* (10-10) wurtzite ZnO surface [P6_3mc], film thickness 8.5 Å: Tersoff (force field) surface energy γ 0.59 J/m^2
* (11-20) Cu2 Ga1 Sr1 surface [R-3m], film thickness 6.4 Å: r²SCAN (remark: doubtful: it includes the strain energy of another functional's geometry) surface energy γ 1.04 J/m^2